r2SCAN predicts that MgPt₂Al (space group Fm3̄m) has a mean atoms-in-molecules (AIM) basin volume for Mg of 4.8 Å^3, a mean atoms-in-molecules (AIM) basin volume for Pt of 24.5 Å^3 and a mean atoms-in-molecules (AIM) basin volume for Al of 5.6 Å^3.
r2SCAN gives Y2TiAu3Al4 (space group P-4m2) a mean atoms-in-molecules (AIM) basin volume for Y of 16.6 Å^3, a mean atoms-in-molecules (AIM) basin volume for Ti of 13.7 Å^3, a mean atoms-in-molecules (AIM) basin volume for Au of 34.4 Å^3 and a mean atoms-in-molecules (AIM) basin volume for Al of 11.5 Å^3.